Calculated properties

Calculations on SrCaSn2O6 (P4/mmm) with GGA-PBEsol yield a conduction-band effective mass of 0.19 m_e. With GGA-PBEsol, we obtain for AlAs6Ga5 (Cm, no. 8) (uniaxial [001] strain of +1.6%) a conduction-band effective mass of 0.03 m_e. As measured, unstrained TiO2 (anatase, I41/amd) has an electron mass of 1 m_e (single crystal). With r²SCAN, we obtain for anatase titanium dioxide ((100)-plane biaxial strain: -3%) a conduction-band effective mass of 0.60 m_e. Calculations on O9Pb3Ti2Zr (Pm, no. 6) ((001)-plane biaxial strain: +3.6%) with GGA-PBEsol (remark: doubtful) yield a conduction-band effective mass of 1.06 m_e. Calculations on AlGa6N8Y (C2/m, no. 12) with r²SCAN yield a conduction-band effective mass of 0.22 m_e. Calculations on ordered InSe0.5S0.5 (P-6m2, no. 187) with GLLB-SC yield a conduction-band effective mass of 0.14 m_e. With GGA-PBEsol, we obtain for Al2N5Sc2Y (R-3m, no. 166) a conduction-band effective mass of 0.30 m_e. Calculations on Zn2HfSnO6 (R3) (-0.5% uniaxial strain along [0001]) with GGA-PBE yield a conduction-band effective mass of 0.28 m_e. Calculations on halite (sodium chloride) with WC yield a conduction-band effective mass of 0.39 m_e. Calculations on CdMn3Se4 (P3m1, no. 156) with r²SCAN yield a conduction-band effective mass of 0.11 m_e. With GGA-PBEsol, we obtain for C2CsLuO6 (C2/c, no. 15) a conduction-band effective mass of 1.05 m_e. With PBE+D3, we obtain for bayerite H3AlO3 (P21/c) (-3% biaxial strain in the (100) plane) a conduction-band effective mass of 0.44 m_e. Calculations on ScInN2 (R-3m) (-1.5% uniaxial strain along [0001]) with optB88-vdW yield a conduction-band effective mass of 0.76 m_e. Calculations on GaIn2O6Sc (R3, no. 146) (+5.4% shear, axes [11-20] and [0001]) with GGA-PBEsol yield a conduction-band effective mass of 0.28 m_e. With GGA-PBE, we obtain for AlLa2O6Y (P3m1, no. 156) a conduction-band effective mass of 0.62 m_e. Calculations on Sc7InN8 (Cmmm) with PW91 (remark: doubtful: the gap is so narrow that the bands may be inverted) yield a conduction-band effective mass of 0.22 m_e.